{"compound": "VFeGa", "system": "(110) film, about 10 Å thick", "method": "HSE", "work function [eV]": 4.60}
{"compound": "Al₂Pt₈Rh", "space_group": "C2/m", "system": "(001)-oriented surface, 11.8 Å slab", "method": "HSE", "work function [eV]": 4.83}
{"compound": "Ir₄LaB₄", "space_group": "P4₂/n", "system": "(001)-oriented surface, 7.9 Å slab", "method": "HSE", "work function [eV]": 4.29}
{"compound": "GaNiZr", "space_group": "P6̄2m", "system": "(101̄0)-oriented surface, 5.9 Å slab", "method": "vdW-DF2", "work function [eV]": 4.10}
{"compound": "ZnRhMg", "system": "(001)-oriented slab, around 14 Å in thickness, indices relative to the ordered structure's axes, outermost Mg exchanged for In", "method": "r²SCAN", "remark": "doubtful", "work function [eV]": 4.11}
{"compound": "Ga₂La₃Ge₄", "system": "(001)-oriented slab, around 8 Å in thickness, indices relative to the ordered structure's axes, outermost Ga exchanged for Zn", "method": "GAM", "work function [eV]": 3.59}
{"compound": "AuY₂Si₂", "space_group": "P4/mbm", "system": "(100)-oriented surface, 13.6 Å slab", "method": "LDA", "work function [eV]": 2.95}
{"compound": "SnRu", "space_group": "Pm3̄m", "system": "(110)-oriented surface, 18.1 Å slab", "method": "optB88-vdW", "work function [eV]": 4.86}
{"compound": "Ni₂Mn", "system": "(001)-oriented slab, ~11 Å slab cut parallel to {100} of the cubic parent structure, with Pd occupying the outermost Mn sites", "method": "HSE", "remark": "doubtful", "work function [eV]": 4.74}
{"compound": "NbSe₅", "space_group": "Cmcm", "system": "free-standing 2D crystal, N = 2 layers", "method": "r²SCAN", "remark": "doubtful", "work function [eV]": 4.37}
{"compound": "SnV₈", "system": "(101)-oriented slab, film thickness ~12 Å, {310}-oriented with respect to the parent cubic axes", "method": "GGA-PBEsol", "work function [eV]": 3.75}
{"compound": "TaB2", "space_group": "I41/amd", "system": "(100) surface, 6.4 Å film", "method": "BEEF-vdW", "work function [eV]": 5.40, "measured": "TaB2 (P6/mmm): work function 4.06 eV (extrapolated to 0 K from linear high-temperature dependence)"}
{"compound": "CoRhSrAs₂", "space_group": "I4̄m2", "system": "(100)-oriented surface, 7.8 Å slab", "method": "GGA-PBEsol", "work function [eV]": 4.05}
{"compound": "CuAl5", "system": "(110) film, about 9 Å thick ({111} on the underlying cubic axes), with Ga for the outermost Al", "method": "HSE", "work function [eV]": 4.01}
{"compound": "Cu₃Ag", "system": "(110)-oriented slab, ~8 Å slab cut parallel to {100} of the cubic parent structure, with Rh occupying the outermost Ag sites", "method": "r²SCAN", "work function [eV]": 4.66}
{"compound": "In₄BaSb₂", "space_group": "C2/m", "system": "(010)-oriented surface, 12.7 Å slab", "method": "r²SCAN", "work function [eV]": 3.84}
{"compound": "AuPd₄Nb₅", "space_group": "P4/mmm", "system": "(101)-oriented surface, 11.1 Å slab", "method": "HSE", "work function [eV]": 4.14}
{"compound": "Al₂Ru₃Mo", "space_group": "P4/mmm", "system": "(110)-oriented surface, 8.4 Å slab", "method": "GGA-PBEsol", "work function [eV]": 4.82}
{"compound": "ScAs", "system": "(001)-oriented slab, thickness of about 14 Å, with substitution of the outermost Sc by Ti", "method": "GGA-PBEsol", "work function [eV]": 4.14}
{"compound": "Mo₂V", "space_group": "C2/m", "system": "(001)-oriented surface, 8.7 Å slab", "method": "HSE", "work function [eV]": 4.61}
{"compound": "NbTa₂", "space_group": "P3̄m1", "system": "(101̄0)-oriented surface, 16.1 Å slab", "method": "HSE", "work function [eV]": 3.82}
{"compound": "VGe₂", "space_group": "P6₂22", "system": "(112̄0)-oriented surface, 4.0 Å slab", "method": "GGA-PBEsol", "work function [eV]": 4.55}
{"compound": "IrMg₃Ca₂", "space_group": "P6₃/mmc", "system": "(101̄0)-oriented surface, 10.2 Å slab", "method": "r2SCAN+D3(BJ)", "work function [eV]": 2.93}
{"compound": "Ni₃Te₂Se₄", "space_group": "C2/m", "system": "(110)-oriented surface, 7.2 Å slab", "method": "r²SCAN", "work function [eV]": 5.34}